Calculated properties

Compound	Space group	Case	Functional	Remark	log10 of the phosphorus solubility (atoms per host atom) at 100 °C	log10 of the phosphorus solubility (atoms per host atom) at 400 °C	log10 of the phosphorus solubility (atoms per host atom) at 800 °C
Al (aluminum)	#225	P at an interstitial site, in equilibrium with PH₃ and H₂ at 1 bar each, compound phases excluded	r²SCAN	not checked against measurements	-33.2	-17.6	-10.3
Ta (tantalum)	#229	P–vacancy complex, vacancies in thermal equilibrium, P2 partial pressure of 1 bar, neglecting compound formation	RPBE on rescaled r²SCAN geometries	not checked against measurements; beyond the dilute limit, so only a formal value	9.6	3.7	1.0
Co (cobalt)	#194	P at an interstitial site, ferromagnetic, p(P2) = 1 bar, assuming no compound formation	RPBE	not checked against measurements	-20.3	-13.1	-9.7